{"compound": "amorphous Ga-Zn oxide (Ga:Zn = 1:2)", "system": "O atom (bonded to 1 Ga and 2 Zn; 3.41 Å from the defect) at an O vacancy holding one H (charge +1; as H on metal; the missing O was bonded to 1 Ga and 3 Zn; nearest metals Ga at 1.7 Å, Zn at 2.2 Å, Zn at 2.3 Å, Zn at 2.6 Å and Zn at 3.4 Å)", "method": "r2SCAN meta-GGA", "remark": "such values missed their lab check; a learned potential made the glass", "nuclear quadrupole coupling constant C_Q of ¹⁷O [MHz]": 4.74, "EFG asymmetry parameter η": 0.30}
{"compound": "process Mo(NH₃)Br₃(a) → Mo(HBr)(NH₂)Br₂(a) on a β-Mo₂N(001) slab terminated by Mo/N", "method": "r2SCAN+rVV10//rev-vdW-DF2", "remark": "the same calculation in rev-vdW-DF2 missed its lab check; may include the slab's own magnetism; the barrier may be too low, as DFT didn't follow the whole path; the barrier may be far too high, as the path may not begin at the reactant's lowest pose", "reaction barrier measured from the adsorbed reactant [eV]": 2.31}
{"compound": "pseudomorphic Al0.25Ga0.75N on GaN(0001)", "system": "Ga atom (bonded to 3 N at 1.97 to 2.08 Å and 1 Ga at 2.67 Å; 1.8 Å from the defect's centre; 3.5 Å into the GaN from the interface at the Ga face (0001) of GaN) at an N vacancy (charge -1; 4.2 Å into the GaN from the interface at the Ga face (0001) of GaN) in a stack", "method": "r2SCAN ΔSCF on HSE06 geometries", "remark": "atoms' shifts narrowly missed their lab check; one small model of the interface; the alloy is an ordered stand-in", "Ga 2p binding energy minus its average over interior sites of the GaN without the defect [eV]": -0.82}
{"compound": "uptake of one C₄H₆O₄ molecule by [Hf(OH)₄(H₂O)₂](aq) to produce [Hf(C₄H₄O₄)(OH)₂(H₂O)₂](aq) with loss of 2 H₂O", "system": "ligand, in any protonation state: succinate", "method": "LC-ωPBE-D3(BJ)/SMD//B3LYP-D4 with no outer waters", "remark": "not checked against measurements, and ωB97M-V/SMD's mean absolute error on binding constants is 9.3 log units", "log K at 25 °C": 8.5}
{"compound": "amorphous indium gallium zinc oxide with an atomic ratio of In:Ga:Zn = 1:4:1", "system": "O atom (bonded to 1 In and 2 Ga at 1.86 to 2.13 Å), quenched sample no. 5, free of defects", "method": "r2SCAN with semicore states", "remark": "such values missed their lab check; a learned potential made the glass", "nuclear quadrupole coupling constant C_Q of ¹⁷O [MHz]": 5.29}
{"compound": "rutile GeO2", "space_group": "P42/mnm", "system": "Cr on Ge's site, net spin 1 μB at charge +1 and 2 μB at charge 0", "method": "HISS", "remark": "this method missed its lab check", "(+/0) charge transition level above the VBM [eV]": 0.20, "donor ionization energy (+/0) [eV]": 4.84}
{"compound": "monoclinic hafnium oxide", "system": "Lu incorporated on the Hf sublattice next to an interstitial Cu atom (Lu_Hf–Cuᵢ), charge 0, atom: Cu with 4 O at 1.89 to 2.38 Å, 3 Hf at 2.60 to 2.83 Å and 1 Lu at 2.70 Å, part of the defect", "method": "r2SCAN ΔSCF", "remark": "such values missed their lab check, which had only other elements", "Cu 2p core-level shift with respect to Cu_Hf in the -3 charge state [eV]": 3.00, "Cu 2p BE shift due to initial-state effects, relative to the Cu-on-Hf defect at q = -3 [eV]": 3.33, "final-state component of the Cu 2p CLS (vs. Cu_Hf with q = -3) [eV]": -0.33}
{"compound": "alpha-cristobalite SiO₂ (101) surface, single silanol coverage 4.9 /nm²", "system": "reaction O-AlMe2* + O3 → O-AlMe(OOOMe)* (oxidant's insertion; following O-H* + AlMe3 → O-AlMe2* + CH4; the grafted Al is bonded to one O and one OH of the surface), slab model with a 1.63 nm² lateral cell", "method": "r2SCAN+rVV10", "d(Al–O) at the TS (bond formed) [Å]": 1.86, "d(C–O) at the TS (bond formed) [Å]": 2.73, "TS bond length of the Al–C bond that is cleaved [Å]": 2.29, "lower bound on ν_imag at the transition state [cm-1]": 91}